{"compound": "Mn6CuGaN2", "space_group": "Amm2", "method": "r²SCAN", "remark": "the magnetic order is undecided", "maximum atomic magnetic moment μ_max [Bohr magnetons]": 3.29, "J_s [T]": 0.64, "modulus of the electron spin polarization P(E_F) [%]": 15, "E(lowest non-FM order) − E(FM) [meV per magnetic atom]": -81}
{"compound": "HfSnWSe6", "space_group": "P-1", "method": "r²SCAN+rVV10", "net spin moment [Bohr magnetons per atom]": 0.00}
{"compound": "LiNbO3-type PbNiO3", "system": "(01-12) slab", "method": "r²SCAN", "surface energy σ [J m-2]": 1.07}
{"compound": "W3SiN6", "space_group": "P-3m1", "method": "r²SCAN", "formation enthalpy [eV per atom]": -0.57}